Simulation summary

Fe10Si (space group C2/m) by r2SCAN meta-GGA → site-resolved magnetic moment (Si) -0.14 Bohr magnetons
CrWF6 (space group R-3) by r2SCAN+U → site-resolved magnetic moment (Cr) 2.36 Bohr magnetons, site-resolved magnetic moment (W) -1.51 Bohr magnetons
Cs4CeF7 (space group C2/m) by r2SCAN+U → site-resolved magnetic moment (Ce) 0.93 Bohr magnetons
V5Se4S4 (space group C2/m) by r2SCAN meta-GGA → site-resolved magnetic moment (S) -0.09 Bohr magnetons
FeInUSe3 (space group Cmcm) by r2SCAN+rVV10 → site-resolved magnetic moment (Fe) 3.13 Bohr magnetons, site-resolved magnetic moment (U) -2.18 Bohr magnetons
Eu2AmMoO6 (space group P-1) by r2SCAN+U → site-resolved magnetic moment (Eu) 6.45 Bohr magnetons, site-resolved magnetic moment (Am) 5.12 Bohr magnetons, site-resolved magnetic moment (Mo) 1.18 Bohr magnetons
Fe2Ni (space group C2/m) by r2SCAN meta-GGA → site-resolved magnetic moment (Ni) 0.90 Bohr magnetons
LuTiGe (space group P4/nmm) by r2SCAN meta-GGA → site-resolved magnetic moment (Lu) -0.12 Bohr magnetons, site-resolved magnetic moment (Ti) 0.69 Bohr magnetons
HfCrFeAl (space group F-43m) by r2SCAN meta-GGA → site-resolved magnetic moment (Cr) 3.16 Bohr magnetons, site-resolved magnetic moment (Fe) -0.43 Bohr magnetons
Cs3Ca2CuCl9 (space group C2/m) by r2SCAN+rVV10 → site-resolved magnetic moment (Cu) 0.63 Bohr magnetons
Na4EuSi2Po6 (space group C2) by r2SCAN+rVV10 → site-resolved magnetic moment (Eu) 6.92 Bohr magnetons
TlHgPuCl6 (space group P-31c) by r2SCAN+U → site-resolved magnetic moment (Pu) 4.72 Bohr magnetons